Computed values

tetragonal cadmium tin sulfide CdSnS2 (I4/mcm) by DFT-PBE (remark: doubtful: it relaxed to a cell whose proportions differ from the given one's by over 8%) → density of states within about 0.4 eV of the Fermi level 0.292 states/eV per atom
trigonal silver lead oxide Ag5Pb2O6 (P-31m), +4.5% shear, axes [0001] and [11-20] by DFT-r2SCAN → density of states within about 0.4 eV of the Fermi level 0.097 states/eV per atom, energy relative to the unstrained cell 0.891 meV/atom, shear stress 0.409 GPa
In2NAs (Pm) by PW91 → density of states within about 0.4 eV of the Fermi level 0.120 states/eV per atom
hexagonal tungsten molybdenum zirconium sulfide W2MoZrS8 (P-6m2) by rev-vdW-DF2 → density of states within about 0.4 eV of the Fermi level 0.146 states/eV per atom
tetragonal chromium nitride CrN (I4/mmm), (001)-plane biaxial strain: +2.4% by DFT-PBE (remark: doubtful) → density of states within about 0.4 eV of the Fermi level 0.471 states/eV per atom
orthorhombic Cd6SeTe5 (Cmmm) by DFT-PBEsol → density of states within about 0.4 eV of the Fermi level 0.438 states/eV per atom
C14 TiMn2, (0001)-plane biaxial strain: -2.4% by DFT-PBE → density of states within about 0.4 eV of the Fermi level 1.225 states/eV per atom, spin polarisation near the Fermi level 4.01 %, largest spin moment on one atom 0.693 μB, energy relative to the unstrained cell 16.20 meV/atom, mean in-plane stress, positive in tension -8.811 GPa
triclinic hafnium tantalum niobium carbide HfTa2Nb2C5 (P-1), ordered, space group C2/m by AM05 → density of states within about 0.4 eV of the Fermi level 0.312 states/eV per atom